{"formula": "O vacancy complexed with 2 H near the Al2O3/As-terminated In0.5Ga0.5As(001) heterointerface", "case": "a-Al2O3 region, 1.0 Å from interface 1 (top face of As-terminated In0.5Ga0.5As(001) facing Al2O3)", "xc": "HSE06", "remark": "one site in one model; one charge is only metastable; the passivant doesn't stay bonded at the defect; includes a wider rearrangement of the stack; this method missed its lab check", "trap energy ET − EV for the +2/0 transition, with respect to the In0.5Ga0.5As valence band [eV]": -0.80}